Computed values

We ran harmonic transition-state theory on r2SCAN+rVV10//rev-vdW-DF2 on the dissociation step N2H4(ad) → 2 NH2(ad) on Ir(111) initially covered with 3.1 × 10¹⁴ acac per cm² (1.61 nm² cell, acac: acetylacetonate) (remark: the same calculation in rev-vdW-DF2 missed its lab check on clean surfaces' barriers; the layer rearranges into a higher form than its reference, and a lower one may exist; the layer has a lower arrangement that the search missed; the search may have missed a lower arrangement of the layer) and found that its log10 of the forward rate constant in s⁻¹ at 200 °C is 7.8, its log10 of the forward rate constant in s⁻¹ at 300 °C is 8.8 and its log10 of the forward rate constant in s⁻¹ at 400 °C is 9.5. When the reaction Mo(acac)3* + H* → Mo(acac)2* + Hacac* on Mo(110) precovered with 9.1 H per nm² (1.75 nm² cell, Hacac: acetylacetone (enol), acac: acetylacetonate) is calculated with harmonic transition-state theory on r2SCAN+rVV10//rev-vdW-DF2 (remark: the same calculation in rev-vdW-DF2 missed its lab check on clean surfaces' barriers; the barrier may be too low, as DFT didn't follow the whole path; DFT didn't follow the whole path; may be too fast, as any rise to the separated fragments isn't counted), the log10 of the site-normalized forward rate constant in s⁻¹ at unit coverages, 200 °C is -18.9, the log10 of the site-normalized forward rate constant in s⁻¹ at unit coverages, 300 °C is -13.3 and the log10 of the site-normalized forward rate constant in s⁻¹ at unit coverages, 400 °C is -9.3. When the reaction Rh(C2H4)2(acac)* → Rh(CH3C(O)CHC(CH2)O)(C2H4)2* + H* on Rh(111) precovered with 10.2 Si per nm² (1.57 nm² cell, acac: acetylacetonate) is calculated with harmonic transition-state theory on RPBE//rev-vdW-DF2 (remark: the surface itself rearranges; a bond is so stretched that an adsorbate may be little more than its pieces; an adsorbed state may be short-lived; may be too fast, as any rise to the separated fragments isn't counted), the log10 of the forward rate constant in s⁻¹ at 200 °C is 1.9, the log10 of the forward rate constant in s⁻¹ at 300 °C is 3.8 and the log10 of the forward rate constant in s⁻¹ at 400 °C is 5.2. We ran harmonic transition-state theory on optB88-vdW//rev-vdW-DF2 on CH3OH* → CH3O* + H* on Ru(0001) precovered with 0.6 cymene nm⁻² (1.59 nm² cell, cymene: p-cymene) (remark: the same calculation in rev-vdW-DF2 missed its lab check on clean surfaces' barriers) and found that its log10 of the forward rate constant in s⁻¹ at 200 °C is 7.6, its log10 of the forward rate constant in s⁻¹ at 300 °C is 8.5, its log10 of the forward rate constant in s⁻¹ at 400 °C is 9.2 and its log10 of the site-normalized backward rate constant in s⁻¹ at unit coverages, 300 °C is 2.9.